Formula  Theory  Conduction band offset of the second layer with respect to the first layer [eV]  Valence band offset of the first layer with respect to the second layer [eV]  Calculated Eg(first layer) [eV]  Calculated Eg(second layer) [eV]
GaAs/Al0.75Ga0.25As0.6875P0.3125 on GaAs(001)  HSE06 + SOC  0.074  0.531  1.304  1.909